Calculated properties

ωB97X-D3(BJ) predicts that gaseous HfCl(OEt) (name: chloro(ethoxo)hafnium) has a Hf–Cl interatomic distance of 2.349 Å, a Hf–O interatomic distance of 1.884 Å and a Cl–Hf–O angle of 153 °.
B2GP-PLYP-D3(BJ)//ωB97X-D3(BJ) predicts that gaseous InCl(NMe3) (name: chloro(trimethylamine)indium) (remark: not checked against measurements) has a first vertical ionization energy of 8.15 eV, an adiabatic ionization energy of 7.79 eV, an adiabatic electron affinity of 0.09 eV and an anion VDE of 0.19 eV.
HSE06//r2SCAN+rVV10 gives restructured pre-fluorinated w-ZnO(10-10) carrying F, after O-to-F exchange of 2.2 O nm⁻² at 2 F per O removed (in-plane supercell area: 1.34 nm2) (remark: a rebuilt layer, which a real surface needn't reach) a vacuum level shift relative to the unmodified surface, referenced to the electrostatic potential deep in the slab of 0.14 eV.
LAK on r2SCAN geometries gives an In atom (bonded to 4 O; 2.92 Å from the defect) at an O vacancy (charge 0; the missing O was bonded to 3 In and 1 Zn; nearest metals In at 1.7 Å, Zn at 2.0 Å, In at 2.5 Å, In at 2.9 Å and In at 2.9 Å) in a-InGaZnO₄ at a low density of 5.53 g/cm³ (remark: such values missed their lab check, which had only other elements; a learned potential made the glass) a ¹¹⁵In quadrupolar coupling constant C_Q of 174 MHz.